## S-decorated Σ13 [001](320) symmetrical tilt boundary in fcc copper, solute coverage of 1.45 nm⁻²
DFT-r2SCAN results
remark: this method missed its lab check
segregation energy at the most favorable segregation site, referenced to the lowest-energy bulk Cu site (negative means segregation is favorable): -0.88 eV